Calculated properties

[DFT-r2SCAN] SrYCuS₃ [P2₁/m, No. 11], (010)-oriented surface, slab thickness = 5.8 Å: specific surface energy = 1.0 J/m²
[rMS-RPBEl] fluorite-type nickel disilicide, substitutional Be on the Ni site, 1 out of 8: mean density of states in a window of roughly ±0.4 eV centred on E_F = 0.282 states/eV per atom